| Crystal | Case | Theory | Remark | Result |
|---|---|---|---|---|
| amorphous In-Zn oxide (In:Zn = 5:1) | O atom (bonded to 4 In; 3.57 Å from the defect) at an O vacancy (charge +2; the missing O was bonded to 4 In; nearest metals In at 2.0 Å, In at 2.5 Å, In at 2.9 Å, In at 3.0 Å and Zn at 3.2 Å) | LAK on r2SCAN geometries | such values missed their lab check; a learned potential made the glass; includes a lasting rearrangement of the glass | quadrupole coupling C_Q of ¹⁷O 1.05 MHz |
| indium zinc oxide (amorphous, 1 In per 5 Zn) | O atom (bonded to 4 Zn; 3.46 Å from the defect) at an O vacancy holding two H (charge +2; as one H on metal and a hydroxyl; the missing O was bonded to 4 Zn; nearest metals Zn at 1.7 Å, Zn at 2.0 Å, Zn at 2.2 Å, Zn at 2.6 Å and In at 3.1 Å) | LAK on r2SCAN geometries | such values missed their lab check; a learned potential made the glass; includes a lasting rearrangement of the glass | quadrupole coupling C_Q of ¹⁷O -1.06 MHz |
| gallium zinc oxide (amorphous, 1 Ga per 1 Zn) | O atom (bonded to 2 Ga and 2 Zn at 1.84 to 2.20 Å), non-defective cell, melt-quench realization 7 | DFT-r2SCAN | such values missed their lab check; a learned potential made the glass; the sign means little, as η is near 1 | quadrupole coupling C_Q of ¹⁷O 2.85 MHz; field-gradient asymmetry η 0.98 |
| amorphous In-Ga oxide (In:Ga = 2:1) | O atom (bonded to 2 In and 1 Ga; 2.84 Å from the defect) at interstitial H (charge -1; as a hydroxyl; nearest metals In at 2.5 Å, In at 2.7 Å, In at 2.7 Å, In at 2.7 Å and In at 2.8 Å) | HSE06 on r2SCAN geometries | such values missed their lab check; a learned potential made the glass; metals trap two of the electrons, and in HSE06 such forms are almost never as stable as charge +1; includes a lasting rearrangement of the glass | quadrupole coupling C_Q of ¹⁷O 5.16 MHz |
| a-InGaZnO (In:Ga:Zn = 2:3:1) | O atom (bonded to 1 In, 2 Ga and 1 Zn; 3.05 Å from the defect) at an O vacancy holding one H (charge -1; as H on metal; the missing O was bonded to 1 In, 1 Ga and 2 Zn; nearest metals Zn at 1.8 Å, Zn at 1.9 Å, Ga at 2.1 Å, In at 2.4 Å and In at 3.4 Å) | HSE06 on r2SCAN geometries | such values missed their lab check; a learned potential made the glass; metals trap two of the electrons, and in HSE06 such forms are almost never as stable as charge +1 | quadrupole coupling C_Q of ¹⁷O 4.50 MHz |
| a-InGaZnO (In:Ga:Zn = 1:2:1) | O atom (bonded to 2 Ga and 2 Zn; 3.39 Å from the defect) at an O vacancy (charge 0; the missing O was bonded to 2 Ga and 1 Zn; nearest metals Ga at 1.6 Å, Ga at 1.9 Å, Zn at 2.6 Å, Ga at 3.0 Å and Ga at 3.1 Å) | LAK on r2SCAN geometries | such values missed their lab check; a learned potential made the glass | quadrupole coupling C_Q of ¹⁷O -3.59 MHz |
| gallium zinc oxide (amorphous, 5 Ga per 1 Zn) | O atom (bonded to 3 Ga; 3.18 Å from the defect) at interstitial H (charge +1; as a hydroxyl; nearest metals Ga at 2.4 Å, Ga at 2.5 Å, Ga at 2.9 Å, Ga at 3.1 Å and Zn at 3.3 Å) | DFT-r2SCAN | such values missed their lab check; a learned potential made the glass | quadrupole coupling C_Q of ¹⁷O 4.47 MHz; field-gradient asymmetry η 0.59 |
| amorphous InGaZnO4 (cooled at 3 K/ps) | O atom (bonded to 2 In and 2 Ga; 3.66 Å from the defect) at an O vacancy (charge +2; the missing O was bonded to 1 In, 1 Ga and 1 Zn; nearest metals In at 2.1 Å, Ga at 2.4 Å, Zn at 2.7 Å, Ga at 3.6 Å and Ga at 3.7 Å) | LAK on r2SCAN geometries | such values missed their lab check; a learned potential made the glass; includes a lasting rearrangement of the glass | quadrupole coupling C_Q of ¹⁷O 3.84 MHz |
| a-InGaZnO (In:Ga:Zn = 3:2:1) | O atom (bonded to 1 In, 1 Ga and 1 Zn; 2.75 Å from the defect) at an O vacancy holding one H (charge +1; as H on metal; the missing O was bonded to 2 In, 1 Ga and 1 Zn; nearest metals In at 2.0 Å, In at 2.1 Å, Ga at 2.7 Å, Zn at 2.9 Å and Zn at 3.0 Å) | LAK on r2SCAN geometries | such values missed their lab check; a learned potential made the glass | quadrupole coupling C_Q of ¹⁷O 4.23 MHz |
| a-InGaZnO (In:Ga:Zn = 1:4:1) | O atom (bonded to 1 In, 2 Ga and 1 Zn; 2.94 Å from the defect) at interstitial H (charge +1; as a hydroxyl; nearest metals Ga at 2.4 Å, Ga at 2.4 Å, Zn at 2.4 Å, Ga at 2.8 Å and Zn at 3.1 Å) | DFT-r2SCAN | such values missed their lab check; a learned potential made the glass; the sign means little, as η is near 1 | quadrupole coupling C_Q of ¹⁷O -1.27 MHz; field-gradient asymmetry η 0.96 |
| a-InGaZnO (In:Ga:Zn = 3:1:1) | O atom (neighbours Ga at 1.84 Å (which has 4 O), Ga at 1.86 Å (4 O), In at 2.13 Å (5 O); 2.41 Å from the defect) at an O vacancy (charge +2; the missing O was bonded to 2 In and 1 Ga; nearest metals Ga at 2.1 Å, In at 2.2 Å, In at 2.3 Å, In at 3.1 Å and Zn at 3.4 Å) | HSE06 on r2SCAN geometries | such values missed their lab check; a learned potential made the glass | quadrupole coupling C_Q of ¹⁷O 5.40 MHz; field-gradient asymmetry η 0.08 |
| non-crystalline In<sub>2</sub>O<sub>3</sub> | O atom (bonded to 3 In; 3.66 Å from the defect) at an O vacancy with one H 2.5 Å away (charge -1; as H on metal; the missing O was bonded to 3 In; the metals nearest to the vacant site are In at 1.7 Å, In at 2.0 Å, In at 2.5 Å, In at 3.3 Å and In at 4.0 Å) | HSE06 on r2SCAN geometries | such values missed their lab check; a learned potential made the glass; it may ionize in a larger cell; metals trap two of the electrons, and in HSE06 such forms are almost never as stable as charge +1 | quadrupole coupling C_Q of ¹⁷O 4.53 MHz |
| indium gallium oxide (amorphous, 1 In per 2 Ga) | O atom (bonded to 1 In and 3 Ga; 3.75 Å from the defect) at an O vacancy (charge +2; the missing O was bonded to 1 In and 2 Ga; nearest metals Ga at 2.1 Å, In at 2.1 Å, Ga at 2.2 Å, Ga at 2.6 Å and Ga at 3.4 Å) | DFT-r2SCAN | such values missed their lab check; a learned potential made the glass | quadrupole coupling C_Q of ¹⁷O -2.53 MHz; field-gradient asymmetry η 0.77 |
| a-InGaZnO (In:Ga:Zn = 1:1:2) | O atom (bonded to 1 In and 2 Ga; 3.76 Å from the defect) at interstitial H (charge -1; as H on metal; nearest metals Zn at 1.7 Å, Ga at 1.7 Å, Zn at 2.6 Å, Ga at 3.2 Å and In at 3.3 Å) | HSE06 on r2SCAN geometries | such values missed their lab check; a learned potential made the glass; usually not the lowest form at this charge; includes a lasting rearrangement of the glass | quadrupole coupling C_Q of ¹⁷O 5.63 MHz |
| indium zinc oxide (amorphous, 1 In per 3 Zn) | O atom (bonded to 1 In and 3 Zn; 2.69 Å from the defect) at interstitial H (charge +1; as a hydroxyl; nearest metals Zn at 2.3 Å, Zn at 2.5 Å, Zn at 2.5 Å, Zn at 2.5 Å and In at 2.6 Å) | HSE06 on r2SCAN geometries | such values missed their lab check; a learned potential made the glass | quadrupole coupling C_Q of ¹⁷O 3.30 MHz |
| non-crystalline Ga<sub>2</sub>O<sub>3</sub> | O atom (bonded to 3 Ga; 2.73 Å from the defect) at an O vacancy holding one H (charge +1; as H on metal; the missing O was bonded to 3 Ga; nearest metals Ga at 1.6 Å, Ga at 2.8 Å, Ga at 3.0 Å, Ga at 3.1 Å and Ga at 3.3 Å) | LAK on r2SCAN geometries | such values missed their lab check; a learned potential made the glass | quadrupole coupling C_Q of ¹⁷O 4.81 MHz |